{"formula": "HfTe2", "sg": "P-3m1", "case": "sheet, 1-layer", "xc": "revPBE", "electron work function [eV]": 4.59}